Calculated properties

cubic LaYAg₂ (Fm3̄m, #225) | PBEsol | minimum optical phonon frequency ω_min at the Γ point (imaginary modes negative): 60.42 1/cm